First-principles data

| formula | symmetry | theory | remark | result |
|---|---|---|---|---|
| BeTa(1 0 0) slab | Cmcm, no. 63 | r²SCAN | - | workfunction 4.10 eV |
| O₃₂Sb₁₂Ta₃V | P1, no. 1 | r²SCAN | - | ΔEf -1.90 eV/atom |
| GaIn₅Rh₃Te(0 1 0) slab | Fmm2, no. 42 | r²SCAN | - | workfunction 4.06 eV |
| Ga₂GeNi₃ | P6₃/mmc, no. 194 | r²SCAN | - | B0 151 GPa |
| Be₅Sb₂Te₄(1 0 2) slab | I4̄m2, no. 119 | r2SCAN+rVV10 | may be polar | surface energy γ 0.70 J/m2 |
| Cl₂I₂Ta | Immm, no. 71 | r2SCAN+rVV10 | - | atomic volume 30.1 Å3/atom |
| F₄K₂MoO₃ | Cmc2₁, no. 36 | r2SCAN+rVV10 | - | crystal density 3.30 g/cc; energy relative to the most stable decomposition products 78 meV atom⁻¹; cohesive energy 4.46 eV/atom |
| ordered WTe₀.₅Se₁.₅ | P3m1, no. 156 | HSE06 | - | computed minimum direct energy gap 1.47 eV; computed band gap in the presence of spin-orbit coupling 1.17 eV |
| As₃CoMn₂(011̄8) slab | R3̄m, no. 166 | r²SCAN | - | workfunction 4.67 eV |
| AsInO₆Sn | P3̄1c, no. 163 | r2SCAN+rVV10 | - | B0 185 GPa |
| Hg₂Mg₆O₇Ti₄ | P3̄m1, no. 164 | r²SCAN | - | net spin moment 0.00 Bohr magnetons per atom |
| Br₂C₁₆Pr | Imma, no. 74 | r2SCAN+rVV10 | - | atomic volume 14.9 Å3/atom |